Computed values

Task: estimate the HSE06 (CP2K, on relaxed structures, arrangements: 3) result for Si diffusion via the O–Si⁴⁺–O path around site 18 in model A of a thick SiO₂/Si(001) interface (∠Si–O–Si = 136° and 129°, strain ε = +0.7%).
Answer: total-energy change for the migration step 0.780 eV